DFT results

ZnPt [#198], (001) slab, 9.7 Å thin film / DFT-PBEsol / surface energy σ 1.48 J/m2
MoAl5 [#182], (10-10) slab, 12.7 Å thin film / optB88-vdW (remark: doubtful: it includes the strain energy of another functional's geometry) / surface energy σ 1.95 J/m2
beta-Ge3N4, (0001) slab, 7.8 Å thin film / PET-OMat-S (machine-learned potential) / surface energy σ 1.95 J/m2
zinc-blende CdTe, (110) slab, 11.7 Å thin film / LAK (remark: doubtful: it includes the strain energy of another functional's geometry) / surface energy σ 0.30 J/m2
CdHgZn2S4 [P3m1], (11-20) surface, 8.0 Å film / PET-OMat-S (machine-learned potential) / surface energy σ 0.23 J/m2
GaTaO4 [#141], (110) slab, 9.1 Å thin film / PET-MAD-S 1.6 (machine-learned potential) / surface energy σ 1.21 J/m2
CaI2 [#58], (001) slab, 11.4 Å thin film / DFT-r2SCAN / surface energy σ 0.30 J/m2
bcc Fe [Im-3m], (110) surface, 9.9 Å film / AM05 / surface energy σ 3.13 J/m2 [measured: Fe (bcc, Im-3m): mean surface energy 2.1 J/m²]